Simulation summary

H-passivated diamond(001) (2×1), reaction SiH3(g) + H* → SiH4(g) (abstraction by a radical) at a surface C atom, 1.01 nm² surface cell by r²SCAN+rVV10 → TS distance between the Si and H atoms that become bonded 1.60 Å, TS bond length of the C–H bond that is cleaved 1.65 Å, lower bound on ν$_{imag}$ at the transition state 447 1/cm